Computed values

According to DFT (PBE), a Sb dopant on a Te site in B1 PbTe (site fraction 1/16) (remark: doubtful: it includes the strain energy of another functional's geometry) has a ΔE_sub of 1.32 eV.

At the PBE+U level, VLi2O3 (010) in Cc, monoclinic (thickness t = 4.2 Å) shows a magnetic moment per atom of 0.17 Bohr magnetons per atom.

At the DFT (PBE) level, a neutral vacant N site in NbZrN2 in P-6m2, hexagonal (36-atom supercell, referenced to the pure elements) shows a defect formation enthalpy ΔH_f of 2.81 eV.

According to DFT (PBE), the (111) surface plane of cubic diamond (C) (hydrogen-terminated film, 14.4 Å thick) has a film thickness t between the outermost non-hydrogen atom centers of 12.85 Å and a shortest distance between non-H atoms of 1.537 Å.